| Formula | Symmetry | System | Theory | Remark | Result |
|---|---|---|---|---|---|
| Ge2S3Se | R-3m | - | DFT-LDA | - | atomic volume 19.3 Å³/atom |
| La3YAs4 | I4/mmm, tetragonal | Hf-on-Y substitution, 1-in-4 replacement | DFT-LDA | - | ΔE_sub 1.40 eV |
| Hf4SeS3Te4 | - | isolated sheet | DFT (PBE) | doubtful | vacuum work function 4.61 eV |
| Fe2Ni | - | (10-10) thin film, ≈10-Å-thick layer, film plane {211} in the underlying cubic frame, outermost Fe exchanged for Mn | DFT (PBE) | - | average nearest-neighbour interatomic distance 2.461 Å; thickness between the outermost atoms 9.393 Å; nearest-neighbor distance between a substituted site and the rest of the film 2.494 Å |
| SnGe7 | Amm2, orthorhombic | neutral Ge vacancy (site 3 of 5), 32-atom host supercell | r2SCAN meta-GGA | - | average DOS within approximately ±0.4 eV of the Fermi level 0.144 states/eV per atom |
| ZrTiN | Pmn21 | (100) surface, 6.4 Å film | DFT (PBEsol) | doubtful: it includes the strain energy of another functional's geometry | surface energy γ 2.60 J m⁻² |
| antifluorite magnesium germanide | - | Sn-on-Ge substitution, 1-in-16 replacement | r²SCAN+D3(BJ) | doubtful: it includes the strain energy of another functional's geometry | ΔE_sub 0.50 eV |
| InGaNSb | R3m, rhombohedral | neutral Ga-on-In antisite defect, 28-atom host supercell | DFT (PBEsol) | - | average DOS within approximately ±0.4 eV of the Fermi level 0.250 states/eV per atom |
| SnPtSe4 | C2/m, monoclinic | - | PBE+D3(BJ) | - | unit-cell edge length a 12.73 Å; b-axis length 3.812 Å; c 6.580 Å; calculated density 7.613 g cm⁻³; average nearest-neighbour interatomic distance 2.564 Å; conventional unit-cell parameter β 120.6 deg |
| ZrTiS6 | Pm, monoclinic | isolated sheet, 1L | PBE+D3(BJ) | doubtful | conduction band minimum below the vacuum level 5.18 eV |
| HfTiN2(001) surface | Pmmn, orthorhombic | slab thickness = 5.3 Å | r²SCAN+D3(BJ)-ATM | - | surface energy γ 2.67 J m⁻² |
| Si3GeSn2(010) surface | Cm, monoclinic | 6.2 Å layer with hydrogen surface passivation | r2SCAN meta-GGA | doubtful: it includes the strain energy of another functional's geometry | surface energy referenced to the bulk and molecular H2 0.189 J m⁻² |